AlN in P6₃/mmc, hexagonal, relaxed from the NiAs structure type
functional: GW (G0W0@PBE)
theoretical bandgap: 6.24 eV
expt.: AlN (adamantine, P63mc): band gap = 6.2 eV (300 K)

rock-salt NaI
functional: PBEsol0
theoretical direct band gap: 5.146 eV
expt.: band gap = 5.9 eV

Ba8Bi2AsP in Amm2
functional: rSCAN
remark: doubtful: it includes the strain energy of another functional's geometry
formation energy per atom: -0.90 eV per atom

Ni₂Pd in P-6m2, hexagonal
functional: EAM (force field)
modulus of rigidity (Hill average): 49.88 GPa
Hill-averaged Young's modulus: 133.5 GPa
elastic stiffness c11: 223.1 GPa
elastic stiffness c12: 121.4 GPa
elastic stiffness c13: 80.58 GPa
elastic stiffness c33: 227.8 GPa

Cu₂GaAlO₄ in P-3m1, trigonal, (0001)-plane biaxial strain: -2%
functional: r²SCAN
electron band mass: 0.56 m₀

CaZnCd2F8 in Immm
functional: GGA-PBE
remark: doubtful: it includes the strain energy of another functional's geometry
formation energy per atom: -2.60 eV per atom

Ba2VSbO6 in P4/mmm
functional: GGA-PBEsol
formation energy per atom: -2.42 eV per atom

Pb2SrCl6 in I4/mmm
functional: PET-OMAD-S (machine-learned potential)
remark: without LO-TO splitting
highest-frequency Γ mode without LO–TO splitting: 255 cm^-1